Ba2AgB2O6 [C2/m] was studied in SevenNet-l3i5 (machine-learned potential), where its volume equals 15.0 Å³ per atom.